SnPbO<sub>2</sub>S in I4mm, no. 107 was studied in SevenNet-l3i5 (machine-learned potential) (remark: without LO-TO splitting), where its maximum zone-center phonon frequency (no LO-TO splitting) equals 498 cm⁻¹.

GeCP<sub>2</sub>H<sub>5</sub>I<sub>3</sub> in Amm2, no. 38 (at the lattice parameters of SnCP<sub>2</sub>H<sub>5</sub>I<sub>3</sub>) was studied in r²SCAN, where its CBM effective mass equals 0.41 m₀.